First-principles data

* MgLaNi2P2 (P-3m1, #164): r2SCAN length of lattice vector a 3.973 Å, lattice constant c 7.027 Å, ρ_calc 5.921 g cm⁻³, mean NN distance 2.482 Å
* TaPt (R-3m, #166): rMS-RPBEl density of electronic states g(E) within roughly 0.2 eV on either side of the Fermi level 0.695 states/eV per atom, average Fermi velocity 5.912 10⁵ m/s, total energy with respect to the P4/mmm structure 329.2 meV/atom
* Mo2InC (R3m, #160): PBEsol electron-phonon resistivity at 300 K 23.1 μΩ cm
* CsKCd2P2 (C2/m): PET-MAD-S 1.6 (machine-learned potential) volume per atom 30.2 Å³ per atom
* ordered Zr0.5Ti0.5 (P-3m1, #164), 2/2 SL: r2SCAN volume per atom 20.4 Å³ per atom
* AgInCl3Br (P1, #1): LDA bulk modulus 15 GPa
* KNaCu2Se2 (P-3m1), -2% biaxial strain in the (0001) plane: PET-OMAD-S+D3(BJ) (machine-learned potential) elastic strain energy 9.076 meV/atom, mean in-plane normal stress in the tension-positive convention -3.814 GPa
* Nb2MoZn (P4/mmm, #123): r2SCAN volume per atom 16.4 Å³ per atom